First-principles data

r²SCAN predicts that rhombohedral NaLaHfSnO6 (R3, No. 146) (remark: doubtful) has a hole mass (harmonic mean over directions) of 2.676 m_e and an energy of mixing from NaLaSn2O6 and NaLaHf2O6 in the R3 structure of -9.987 meV/atom.

GGA-PBEsol gives monoclinic Pt-Sn compound Pt5Sn (C2/m, No. 12) a density of states within about 0.2 eV of the Fermi level of 0.744 states/eV per atom, a shear modulus (Hill average) of 48.96 GPa, a Young's modulus (Hill average) of 137.8 GPa, a Poisson's ratio (Hill average) of 0.407, a longitudinal speed of sound in a polycrystal of 4.025 km/s and a transverse speed of sound in a polycrystal of 1.595 km/s.

GGA-PBEsol gives orthorhombic Ag-In-Sn compound Ag2InSn (Amm2, No. 38) a lattice constant a of 4.524 Å, a lattice constant b of 3.534 Å, a lattice constant c of 10.44 Å, a density of 8.939 g/cm³ and a mean distance to the nearest neighbour of 2.822 Å.

r²SCAN gives orthorhombic Ir-Ru compound IrRu3 (Pmmm, No. 47) a resistivity at 300 K of 8.3 μΩ cm.

r²SCAN predicts that trigonal ordered Hg0.125Zn0.875S0.875Se0.125 (P3m1, No. 156) has a theoretical smallest direct gap of 0.715 eV.

DSH predicts that trigonal sodium potassium iodide (NaK2I3) (P-3m1, No. 164) has a theoretical band gap of 6.40 eV.

PET-OMAD-S (machine-learned potential) predicts that monoclinic InGa3N3As (Cm, No. 8) has a bulk modulus of 124 GPa.

vdW-DF2 gives SrCaTi2N4 (P4mm) a lowest optical phonon at the zone centre (negative if imaginary) of 96.45 cm⁻¹.